Calculated properties

Crystal; Space group; Case; Functional; Average surface energy of the two slab faces [J m⁻²]; Tensile surface stress averaged over both faces and all in-plane directions [N/m]
ZrRuRhAl; F-43m; (100) surface, top layer RuRh, then ZrAl and, on the other side, top layer ZrAl, then RuRh; r²SCAN; 2.76; 3.2